DFT results

We ran r2SCAN on Pd2Ag (space group I4/mmm) and found that its absorption cross section per unit volume of a small sphere in water from 400 to 700 nm is 20 μm²/μm³ and its absorption cross section per unit volume of a small sphere in water from 700 to 1350 nm is 4.4 μm²/μm³. When CsNa2TiBr6 (space group P1) is calculated with r2SCAN+U+rVV10, the hull distance is 78 meV/atom and the ρ_calc is 3.71 g/cm³. When the scandium ruthenium silicide Sc2Ru3Si (space group P63/mmc) is calculated with r2SCAN, the 450 nm reflectance is 59 %, the 550 nm reflectance is 60 %, the 633 nm reflectance is 59 % and the 650 nm reflectance is 59 %. We ran r2SCAN+rVV10 on the cesium mercury niobium bromide Cs2HgNbBr6 (space group R-3m) and found that its magnetic moment per atom is 0.1 μB per atom.